First-principles data

## Mg3HgO4 [Cmmm], V_{O} defect, Wyckoff position 4h (0.22, 0, 0.5)
HSE06 hybrid DFT results
remark: further charges may be stable
transition level ε(0/2+) measured from the VBM: 1.13 eV
transition level ε(0/2+) measured down from the CBM: 1.02 eV

## barium hexafluoroplumbate (BaPbF6) [R-3], Pb_{Ba} defect
r2SCAN with HSE06 band edges results
remark: further charges may be stable
transition level ε(0/2+) measured from the VBM: 1.58 eV
transition level ε(0/2+) measured down from the CBM: 3.78 eV